Task: estimate the r2SCAN meta-GGA result for a P–Hf defect pair (P_Ge–Hf_Ge) in α-quartz germanium oxide (P3_121) (C1 geometry, q = +1).
Answer: interatomic distance d_P–O from the defect P, averaged over 4 adjacent O atoms 1.538 Å and net integrated spin magnetization 0 Bohr magnetons